Formula & Case & Method & Remark & ¹¹⁵In quadrupolar coupling constant C_Q [MHz] \\
\hline
a-InGaZnO$_{4}$ obtained at a quenching rate of 3 K ps⁻¹ & In atom (bonded to 5 O; 2.83 Å from the defect) at an O vacancy holding one H (charge -1; as H on metal; the missing O was bonded to 2 Ga and 2 Zn; nearest metals Zn at 1.3 Å, Zn at 1.6 Å, Ga at 2.3 Å, In at 2.8 Å and Ga at 3.2 Å) & LAK on r2SCAN geometries & such values missed their lab check, which had only other elements; a learned potential made the glass; it may ionize in a larger cell; metals trap two of the electrons, and in HSE06 such forms are almost never as stable as charge +1; the sign means little, as η is near 1 & -141 \\